DFT results

When Mg2ZnHgTe4 (Aem2) is calculated with hybrid DFT (HSE06), the calculated energy band gap is 2.0 eV.